| Formula | Space group | Theory | Average volume of francium atoms by Bader partitioning [Å^3] | Average volume of nickel atoms by Bader partitioning [Å^3] | Average volume of chlorine atoms by Bader partitioning [Å^3] |
|---|---|---|---|---|---|
| tetragonal Cl5Fr2Ni | P4/mmm | r2SCAN+U+rVV10 | 40.3 | 9.4 | 29.4 |